Calculations on silver tin antimonide (AgSnSb) (F-43m) with PET-OMat-S (machine-learned potential) yield an enthalpy of formation of 0.03 eV per atom. With SOGGA11, we obtain for intermetallic Fe5In (P-3m1) an enthalpy of formation of 0.07 eV per atom. With WC, we obtain for ordered Mg0.5Cd0.5S (I-42d) (remark: doubtful: it includes the strain energy of another functional's geometry) an enthalpy of formation of -1.03 eV per atom. Calculations on intermetallic ZrCoZn (Cmcm) with OFR2 yield an enthalpy of formation of -0.38 eV per atom. With PET-OMAD-S (machine-learned potential), we obtain for Mg3Zn3Se5Te (P3m1) an enthalpy of formation of -0.88 eV per atom. With PBEsol+D3, we obtain for ordered Mg0.75Hg0.25Se (P-43m) (remark: doubtful: it includes the strain energy of another functional's geometry) an enthalpy of formation of -0.95 eV per atom. Calculations on CoRh4Al5 (P4/m) with DFT-PBEsol yield an enthalpy of formation of -0.99 eV per atom. Calculations on gallium scandium aluminum nitride (GaScAl3N5) (P1) with DFT-PBEsol yield an enthalpy of formation of -1.28 eV per atom. Calculations on molybdenum tungsten nitride (MoW2N3) (R32) with PET-MAD-S 1.6 (machine-learned potential) yield an enthalpy of formation of -0.27 eV per atom. With r2SCAN+rVV10, we obtain for CaMg2Sb2O8 (P-3) an enthalpy of formation of -2.16 eV per atom. With PBEsol+D3, we obtain for magnesium peroxide (Cmcm) an enthalpy of formation of -1.64 eV per atom. Measurements on MgO2 (Pa-3) find a formation enthalpy of -148.9 kcal/mol (298 K). With PBEsol+D3(BJ), we obtain for NaAg4Br5 (I4/mmm) an enthalpy of formation of -0.78 eV per atom. Calculations on intermetallic Mg2Ta2Ti (I4/mmm) with mBEEF yield an enthalpy of formation of 0.18 eV per atom. Calculations on intermetallic HfRhPtGa (I-4m2) with DFT (r2SCAN) yield an enthalpy of formation of -0.98 eV per atom. Calculations on Pt2CuZn (Fm-3m) with PET-MAD-S 1.6 (machine-learned potential) yield an enthalpy of formation of -0.42 eV per atom. With TM, we obtain for silver chromium indium oxide (Ag2CrInO4) (C2/m) (remark: not the ground state; doubtful: it includes the strain energy of another functional's geometry) an enthalpy of formation of -1.23 eV per atom. Calculations on LaSc2NSe2 (P-3m1) with hybrid DFT (HSE06) yield an enthalpy of formation of -1.77 eV per atom. Calculations on magnesium lithium indium selenide (Mg2LiInSe4) (Cm) with DFT-PBEsol yield an enthalpy of formation of -1.01 eV per atom. With PET-OMat-S (machine-learned potential), we obtain for sodium silver bromide (NaAgBr2) (R-3m) an enthalpy of formation of -1.05 eV per atom. Calculations on silver zinc indium sulfide (AgZn2InS4) (I-42m) with WC yield an enthalpy of formation of -0.62 eV per atom. Calculations on ScHfZnSn (P4mm) with DFT (r2SCAN) yield an enthalpy of formation of -0.30 eV per atom. With DFT (r2SCAN), we obtain for PBiO5 (C2/c) an enthalpy of formation of -1.57 eV per atom. With DFT (r2SCAN), we obtain for LiAlSiO4 (I-4) an enthalpy of formation of -3.04 eV per atom. As measured, LiAlSiO4 (eucryptite) has a formation enthalpy of -507.1 kcal/mol (298 K). With r2SCAN+SOC, we obtain for CdZnSi2Sb4 (I-4) an enthalpy of formation of 0.00 eV per atom.